Computed values

Crystal & System & Method & Remark & (0/2-) defect level above the top of the valence band [eV] & (0/2-) defect level below the bottom of the conduction band [eV] \\
\hline
zircon-type HfSiO$_{4}$ & F–N defect pair ($\mathrm{F_{O}}$–$\mathrm{N_{O}}$) & HSE06 & the host may rearrange around F_O–N_O(-2) & 5.92 & 1.32 \\